First-principles data

Compound  Space group  System  Functional  DOS within ~0.2 eV of E<sub>F</sub> [states/eV per atom]
ZnCo<sub>2</sub>ScGe<sub>2</sub>  #164  -  r²SCAN-L  0.599
SnAgPd<sub>2</sub>  #225  (110) surface, 4.5 Å thick  LDA  0.451